Simulation summary

Task: estimate the PET-OMAD-S (machine-learned potential) result for BaSiGe in P2$_{1}$3.
Answer: mixing enthalpy with respect to P4332 BaSi$_{2}$ and P4332 BaGe$_{2}$ 7.682 meV atom⁻¹

Task: estimate the MS0 result for Ba$_{4}$Si$_{5}$Ge$_{3}$ in R3 (remark: doubtful: it includes the strain energy of another functional's geometry).
Answer: mixing enthalpy with respect to P4332 BaSi$_{2}$ and P4332 BaGe$_{2}$ 23.09 meV atom⁻¹